DFT results

With HSE06, we obtain for I6 K1 Pr1 Tl2 (R3, No. 146) (remark: 4f levels left out) a theoretical smallest direct band-gap energy Eg,dir of 3.73 eV, a theoretical band-gap energy (incl. SOC) of 3.49 eV and a theoretical smallest direct gap including spin–orbit coupling (SOC) of 3.55 eV.
With r2SCAN, we obtain for HoMoO4Cl (C2/m) a G-modulus of 22.6 GPa, a Young's modulus of elasticity of 62.2 GPa, a ν of 0.37, a D_calc of 5.03 g cm⁻³, a bulk modulus (K) of 81.5 GPa and an AU of 8.2.